{"compound": "Sr5CaAg4Zn2", "space_group": "C2/m", "method": "HSE12", "calculated band gap [eV]": 0.00}
{"compound": "MgRuIrAl", "space_group": "F-43m", "method": "PET-OMat-S (machine-learned potential)", "bulk modulus [GPa]": 174}